Calculated properties

Task: estimate the r2SCAN result for orthorhombic nickel monosilicide (No. 62) (MnP structure with b < a < c, strained uniaxially along the (010) normal, no lateral cell relaxation).
Answer: initial uniaxial-strain modulus 242 GPa